Calculated properties

When Re substituting for Mo (next to 8 W) in TaW3Mo4 (Pmmm) (1 in 16) is calculated with hybrid DFT (HSE06), the density of states within about 0.4 eV of the Fermi level is 0.358 states/eV per atom.
When Pt6Ni5P (#71) is calculated with MACE-MPA-0 (machine-learned potential), the bulk modulus is 212 GPa.
We ran DFT-LDA on LiVF4 (#65) and found that its density of states within about 0.2 eV of the Fermi level is 0.749 states/eV per atom, its spin polarisation near the Fermi level is 100 % and its largest spin moment on one atom is 1.468 μB.
When a (001) film of Ba3Pd3Cu (thickness: approx. 15 Å, indexing: ordered cell, substitution: Au for outermost Pd) is calculated with hybrid DFT (HSE06), the computed band gap is 0.0 eV.
When In substituting for Sn in La3RhAl3Sn2 (P31m) (1 in 6) is calculated with HISS, the density of states within about 0.4 eV of the Fermi level is 0.286 states/eV per atom.
When manganese substituting for vanadium (Mn_V) in VPt4 (#12) (site fraction 1/6) is calculated with DFT (PBEsol), the density of states within about 0.4 eV of the Fermi level is 1.125 states/eV per atom, the spin polarisation near the Fermi level is -0.62 %, the net spin moment of the cell is 1.998 μB and the largest spin moment on one atom is 3.295 μB.
We ran hybrid DFT (HSE06) on the (311) surface of L12 TaCo3 (Pm-3m) (5.4 Å film) and found that its computed band gap is 0.0 eV.
When lead substituting for arsenic (Pb_As) (site 2 of 2) in Cs2As3 (#69) (site fraction 1/18) is calculated with DFT (PBEsol), the substitution energy is 0.8 eV.
We ran DFT (PBEsol) on the (110) face of Zr5Ru (#123) (thickness t = 4.6 Å) and found that its surface energy is 1.6 J/m².
When Sc4Cu3AgO8 (#166) is calculated with DFT (r2SCAN), the electron effective mass is 0.67 electron masses.
We ran DFT (r2SCAN) on CoPt3Cu4 (C2) and found that its density of states within about 0.4 eV of the Fermi level is 0.560 states/eV per atom, its spin polarisation near the Fermi level is -31.50 % and its largest spin moment on one atom is 2.115 μB.
We ran DFT-LDA on hafnium substituting for zirconium (Hf_Zr) (site 3 of 3) in ZrNbCN (#156) (x_Hf = 16.7%) and found that its density of states within about 0.4 eV of the Fermi level is 0.291 states/eV per atom.
We ran optPBE-vdW on tin substituting for indium (Sn_In) in TiAl3-type Pd3In (site fraction 1/8) (remark: doubtful: it includes the strain energy of another functional's geometry) and found that its substitution energy is -0.2 eV.
We ran DFT (PBEsol) on NaSrBi (#189) and found that its bulk modulus is 28 GPa.
We ran hybrid DFT (HSE06) on aluminum substituting for zinc (Al_Zn) (next to 2 Ag, 2 Ti and 8 Zn) in TiAgZn6 (#123) (site fraction 1/24) and found that its substitution energy is -0.1 eV.
We ran HSE03 on the (010) surface of InSeO3F (P21/m) (10.2 Å film) and found that its electron affinity is 3.8 eV.